{"formula": "AuCa2Ga7", "sg": "P4mm", "xc": "r²SCAN", "real dielectric function ε1(633 nm)": -2.6, "ε″(633 nm)": 31}
{"formula": "Cu4Au5Ga2", "sg": "C2/m", "xc": "r²SCAN", "real dielectric function ε1(633 nm)": -14, "ε″(633 nm)": 11}
{"formula": "CuNi2Ti", "sg": "Pmmn", "xc": "r²SCAN", "real dielectric function ε1(633 nm)": 3.0, "ε″(633 nm)": 31}
{"formula": "AgPd4Sn", "sg": "C2/m", "xc": "r²SCAN", "real dielectric function ε1(633 nm)": -8.1, "ε″(633 nm)": 14}
{"formula": "CrMn2V3", "sg": "P4/mmm", "xc": "r²SCAN", "real dielectric function ε1(633 nm)": 9.8, "ε″(633 nm)": 19}
{"formula": "Pd6SbSr2", "sg": "C2/m", "xc": "r²SCAN", "real dielectric function ε1(633 nm)": -4.0, "ε″(633 nm)": 15}
{"formula": "BiLaO2Y", "sg": "I4mm", "xc": "r²SCAN", "real dielectric function ε1(633 nm)": 1.9, "ε″(633 nm)": 0.53}
{"formula": "Au5Sr2Zn5", "sg": "Pmmm", "xc": "r²SCAN", "real dielectric function ε1(633 nm)": -13, "ε″(633 nm)": 10}
{"formula": "Cr2P", "sg": "P-62m", "xc": "r²SCAN", "real dielectric function ε1(633 nm)": 9.9, "ε″(633 nm)": 15}
{"formula": "Ga3Sn", "sg": "Cmcm", "xc": "r²SCAN", "real dielectric function ε1(633 nm)": -41, "ε″(633 nm)": 25}
{"formula": "Ag2MgSn", "sg": "P4/mmm", "xc": "r²SCAN", "real dielectric function ε1(633 nm)": -1.6, "ε″(633 nm)": 31}
{"formula": "YAlGe", "sg": "Cmcm", "xc": "r²SCAN", "real dielectric function ε1(633 nm)": 3.8, "ε″(633 nm)": 23}